Computed values

Within HSE06, Cr7Ge in No. 200 is found to have a mean atomic volume of 11.4 Å³/atom.
Within r²SCAN, Na2MnSnO4 in No. 10 (ISPIN = 1) is found to have a mean atomic volume of 11.0 Å³/atom.
CdIn2GeAs4 in No. 121 was studied in r²SCAN, where its mean atomic volume equals 26.9 Å³/atom.
Within PBEsol, Zr2S3 in No. 12 (uniaxially strained by -2.25% along [100]) is found to have a mean atomic volume of 19.5 Å³/atom.
C6H8F4Hg2N2 in No. 2 was studied in rVV10, where its mean atomic volume equals 10.1 Å³/atom.
CaAu4P2 in R-3m was studied in r²SCAN, where its mean atomic volume equals 19.1 Å³/atom.
LaPdCuCd in No. 160 was studied in r²SCAN+SOC, where its mean atomic volume equals 21.6 Å³/atom.
Within SevenNet-0 (machine-learned potential), HfAl2F8 in No. 12 (biaxial ε∥ = -1%, (010) plane) is found to have a mean atomic volume of 13.6 Å³/atom.